Calculated properties

formula; space group; case; method; remark; result
the reaction H2* → 2 H* on Co/Si-terminated CoSi(100) precovered with 13.7 Si per nm²; -; 1.17 nm² cell; harmonic transition-state theory on optB88-vdW//rev-vdW-DF2; the same calculation in rev-vdW-DF2 missed its lab check on clean surfaces' barriers; "log10 of the forward rate constant in s⁻¹ (200 °C) 2.9; log10 of the forward rate constant in s⁻¹ (300 °C) 4.0; log10 of the forward rate constant in s⁻¹ (400 °C) 4.7; log10 of the backward rate constant in s⁻¹ (300 °C, per site at unit coverages) -0.7; log10 of the reaction probability per collision from the gas (300 °C) -7.1"
amorphous indium gallium zinc oxide with an atomic ratio of In:Ga:Zn = 2:1:3; -; "In atom (bonded to 6 O; 3.99 Å from the defect) at an O vacancy (charge 0; the missing O was bonded to 1 In and 3 Zn; nearest metals In at 1.4 Å, Zn at 1.9 Å, Zn at 2.0 Å, Zn at 2.2 Å and Zn at 3.2 Å)"; LAK on r2SCAN geometries; "such values missed their lab check, which had only other elements; a learned potential made the glass"; quadrupole coupling C_Q of ¹¹⁵In 128 MHz
gaseous BMe2(Me-amd); -; name: (N,N'-dimethylacetamidinato)dimethylborane; G0W0@ωB97X-D3(BJ)//ωB97X-D3(BJ); -; "binding energy of occupied level 1 (counted from the highest, with levels of like energy grouped) 8.3 eV; binding energy of occupied level 2 (counted from the highest, with levels of like energy grouped) 9.7 eV; binding energy of occupied level 3 (counted from the highest, with levels of like energy grouped) 10.3 eV; binding energy of occupied level 4 (counted from the highest, with levels of like energy grouped) 11.3 eV; binding energy of occupied level 5 (counted from the highest, with levels of like energy grouped) 12.0 eV; binding energy of occupied level 6 (counted from the highest, with levels of like energy grouped) 12.6 eV"
TiSi; Pnma; Ar trapped at a vacancy of Si, Ar next to 5 Ti and 2 Si; RPBE on rescaled r2SCAN geometries; "not checked against measurements; the small cell strains the interstitial, raising its energy"; "binding energy of interstitial Ar to the vacancy (positive if they attract, without zero-point energy) 5.38 eV; binding energy of interstitial Ar to the vacancy (positive if they attract, with zero-point energy from r2SCAN) 5.39 eV"